Simulation summary

HISS run on Na3MnCl5 [I4/mcm] finished: hole conductivity effective mass (directional harmonic mean) = 2.304 m_e, largest local spin magnetic moment μ_spin = 4.507 Bohr magnetons